Calculated properties

YInTe3 in C2/m was studied in r²SCAN+rVV10, where its E_f equals -0.98 eV per atom.
theta-tantalum(III) nitride was studied in GGA-PBEsol, where its E_f equals -1.34 eV per atom. As measured, TaN (hexagonal) has a formation enthalpy of -251 kJ/mol, or -1.3 eV/atom (298 K).
Within r²SCANh, Cu2InBS4 in I-4 is found to have an E_f of -0.56 eV per atom.
Zr₂Pa in Cmcm was studied in r²SCAN+rVV10, where its E_f equals 0.04 eV per atom.